DFT results

## Heusler MgNi₂Sb
r2SCAN results
a-axis lattice constant: 6.112 Å
experiment: a = 6.06 Å (Cu2AlMn type (L21))

## ordered Cd₀.₈Hg₀.₂S₀.₆Se₀.₄ in Cm, Zn substituting for Cd (Zn_Cd) (next to 4 Se), 1 in 12
r2SCAN results
a-axis lattice constant: 7.311 Å
unit-cell edge length b: 4.221 Å
c-axis length: 17.38 Å
average distance from the dopant site to its 4 nearest neighbors: 2.462 Å
relative change in mean atomic volume: -1.610 %